First-principles data

According to r2SCAN ΔSCF on r2SCAN+rVV10 geometries, a surface Ru atom (bonded to 9 Ru, and to 2 C and Hf of the adsorbate; 0.1 Å above the adsorbate-free surface's top heavy atom) beside intact adsorbed HfCp2Me2 on clean Ru(0001) surface (surface coverage 0.99 nm⁻²) (remark: its lab check passed, but had no case like this; partly dissociated, with a bond stretched by over 18%) has a Ru 3d5/2 core-level binding energy relative to E_F (calibrated against one experimental peak) of 279.73 eV, a Ru 3d5/2 binding energy shift relative to the substrate peak of -0.27 eV, an initial-state contribution to the Ru 3d5/2 core-level shift relative to the substrate peak of -0.22 eV and a final-state relaxation term in BE(Ru 3d5/2) − BE(substrate Ru 3d5/2) of -0.05 eV.